Computed values

We ran r2SCAN meta-GGA on dissolved Ge in Pd2Si in P-62m (rich limits set by the pure elements or spontaneous vacancies, ignoring other compounds) (remark: this method missed its lab check; this route is in doubt) and found that its equilibrium activation energy of diffusion by Pd vacancies, from its most stable site (Pd-rich) is 5.85 eV and its equilibrium activation energy of diffusion by Pd vacancies, from its most stable site (Si-rich) is 1.71 eV.